Computed values

We ran r2SCAN meta-GGA on hexagonal CoRu₇ (No. 187) and found that its density is 12.07 g/cm³, its energy above competing phases is 77 meV/atom, its cohesive energy is 6.02 eV/atom and its states at Fermi level is 0.98 per eV per atom. When tetragonal CoB (No. 141) is calculated with r2SCAN meta-GGA, the density is 7.55 g/cm³, the cohesive energy is 5.71 eV/atom and the states at Fermi level is 0.379 per eV per atom. Experiment gives CoB (orthorhombic, Pnma) a density of 7.32 g/cm³.